Mg2Zn2Se3S (space group Pc) was studied in PET-OMat-S+D3(BJ) (machine-learned potential), where its formation energy referenced to the Pna21 phases of MgZnS2 and MgZnSe2 equals 1.259 meV/atom.